First-principles data

Ti4PtNi3Si4 (space group Pm) (+1.2% biaxial strain in the (001) plane) was studied in PBEsol (remark: doubtful: the average over energy may be far from the value at the Fermi level itself, and can even change the other way), where its density of states within about 0.4 eV of the Fermi level equals 0.528 states/eV per atom.
Within r2SCAN, ScTiN2 (space group P3m1) is found to have a density of states within about 0.4 eV of the Fermi level of 0.263 states/eV per atom.
Nb3WO8 (space group Cmmm) (at 9 GPa) was studied in optB88-vdW, where its density of states within about 0.4 eV of the Fermi level equals 0.439 states/eV per atom.
Within PW91, Al6As (space group R-3m) is found to have a density of states within about 0.4 eV of the Fermi level of 0.358 states/eV per atom.
SnPbSi2P2As2 (space group Cm) (on the lattice of SnPbGe2P2As2) was studied in r2SCAN, where its density of states within about 0.4 eV of the Fermi level equals 0.262 states/eV per atom.
Within PBE, Cr3SiO8 (space group Pmmm) (+1.6% uniaxial strain along [001]) is found to have a density of states within about 0.4 eV of the Fermi level of 0.325 states/eV per atom, a spin polarisation near the Fermi level of 99.39 %, a largest spin moment on one atom of 1.776 μB, an energy relative to the unstrained cell of 3.081 meV/atom and a uniaxial stress, positive in tension of 6.738 GPa.
Ga (space group R-3m) was studied in SCAN, where its density of states within about 0.4 eV of the Fermi level equals 0.249 states/eV per atom.
Si2C (space group P3m1) (at 2 GPa) was studied in r2SCAN, where its density of states within about 0.4 eV of the Fermi level equals 0.140 states/eV per atom.
Within r2SCAN, Mg3Cu2O4Cl2 (space group I4/mmm) is found to have a density of states within about 0.4 eV of the Fermi level of 0.137 states/eV per atom.
Nb5MoN6 (space group Amm2) was studied in LDA, where its density of states within about 0.4 eV of the Fermi level equals 0.231 states/eV per atom.
Ta5MoC3N3 (space group P3m1) (-1% uniaxial strain along [11-20]) was studied in PBEsol, where its density of states within about 0.4 eV of the Fermi level equals 0.339 states/eV per atom, its energy relative to the unstrained cell equals 2.038 meV/atom and its uniaxial stress, positive in tension equals -5.770 GPa.
Within PBE, Nb5N6 (space group P6_3/mcm) (-1.5% biaxial strain in the (10-10) plane) is found to have a density of states within about 0.4 eV of the Fermi level of 0.286 states/eV per atom, an energy relative to the unstrained cell of 8.996 meV/atom and a mean in-plane stress, positive in tension of -8.475 GPa.
PbSi5C3Ge3 (space group P3m1) (on the lattice of NbSi5C3Ge3) was studied in rev-vdW-DF2, where its density of states within about 0.4 eV of the Fermi level equals 0.284 states/eV per atom.
Within PBEsol, Pd6GeSi5 (space group Pmm2) (on the lattice of Ni6GeSi5) is found to have a density of states within about 0.4 eV of the Fermi level of 0.207 states/eV per atom.
Within PBE, Co3Ir2Si10 (space group R-3m) (-2.4% biaxial strain in the (010) plane) is found to have a density of states within about 0.4 eV of the Fermi level of 0.329 states/eV per atom.
CoPt2Ni3Si6 (space group P4mm) (+1% biaxial strain in the (001) plane, other dimensions held) was studied in LDA (VWN), where its density of states within about 0.4 eV of the Fermi level equals 0.294 states/eV per atom.